Simulation summary

We ran PBEsol+DMFT on CuGeF4 (space group C2/c) (at 6 GPa) and found that its maximum long-time d-shell magnetic moment in the paramagnetic phase is 0.968 Bohr magnetons and its largest instantaneous d-shell moment m_inst is 0.987 Bohr magnetons. We ran PBEsol+DMFT on monoclinic CrZr2HfN4 (space group C2) (constrained to the HfZr2TiN4 lattice) and found that its maximum long-time d-shell magnetic moment in the paramagnetic phase is 2.650 Bohr magnetons and its largest instantaneous d-shell moment m_inst is 2.982 Bohr magnetons. We ran PBEsol+DMFT on monoclinic FeY2C2 (space group C2/m) ((001) biaxial strain, ε = +1.5%) and found that its maximum long-time d-shell magnetic moment in the paramagnetic phase is 0.644 Bohr magnetons, its largest instantaneous d-shell moment m_inst is 1.832 Bohr magnetons and its QP mass enhancement is 1.737. When tetragonal triniobium aluminide (Nb3Al) (space group P4/mmm) is calculated with PBEsol+DMFT, the maximum long-time d-shell magnetic moment in the paramagnetic phase is 0.090 Bohr magnetons, the largest instantaneous d-shell moment m_inst is 1.754 Bohr magnetons and the QP mass enhancement is 1.103. We ran PBEsol+DMFT on MoNi7 (space group Fm-3m) (-4.5% biaxial strain in the (001) plane) and found that its maximum long-time d-shell magnetic moment in the paramagnetic phase is 0.384 Bohr magnetons, its largest instantaneous d-shell moment m_inst is 1.780 Bohr magnetons and its QP mass enhancement is 1.762. When orthorhombic NiLu2O4 (space group Fmmm) is calculated with PBEsol+DMFT, the maximum long-time d-shell magnetic moment in the paramagnetic phase is 1.794 Bohr magnetons and the largest instantaneous d-shell moment m_inst is 1.858 Bohr magnetons. We ran PBEsol+DMFT on orthorhombic Ga3Al3Mn2 (space group C222) (under biaxial strain of +2.4% in the (001) plane, other dimensions fixed) and found that its maximum long-time d-shell magnetic moment in the paramagnetic phase is 2.053 Bohr magnetons and its largest instantaneous d-shell moment m_inst is 2.645 Bohr magnetons. We ran PBEsol+DMFT on orthorhombic InNb7 (space group Cmmm) (3 GPa) and found that its maximum long-time d-shell magnetic moment in the paramagnetic phase is 0.075 Bohr magnetons, its largest instantaneous d-shell moment m_inst is 1.748 Bohr magnetons and its QP mass enhancement is 1.104. We ran PBEsol+DMFT on ZrTiSi (space group I4/mmm) and found that its maximum long-time d-shell magnetic moment in the paramagnetic phase is 0.305 Bohr magnetons, its largest instantaneous d-shell moment m_inst is 1.659 Bohr magnetons and its QP mass enhancement is 1.224. When Co2N (space group P-31m) is calculated with PBEsol+DMFT, the maximum long-time d-shell magnetic moment in the paramagnetic phase is 0.323 Bohr magnetons, the largest instantaneous d-shell moment m_inst is 1.551 Bohr magnetons and the QP mass enhancement is 1.702. We ran PBEsol+DMFT on cubic PtFeMnTi (space group F-43m) ((001) biaxial strain, ε = +2.25%) and found that its maximum long-time d-shell magnetic moment in the paramagnetic phase is 3.586 Bohr magnetons and its largest instantaneous d-shell moment m_inst is 3.735 Bohr magnetons. When orthorhombic lanthanum titanium trioxide (LaTiO3) (space group Imma) (constrained to the LaGaO3 lattice) is calculated with PBEsol+DMFT, the maximum long-time d-shell magnetic moment in the paramagnetic phase is 0.328 Bohr magnetons, the largest instantaneous d-shell moment m_inst is 1.345 Bohr magnetons and the QP mass enhancement is 1.562.